| compound | symmetry | method | volume per atom [A^3/atom] |
|---|---|---|---|
| BiAsSe3 | R3m | HSE06+D3(BJ) | 24 |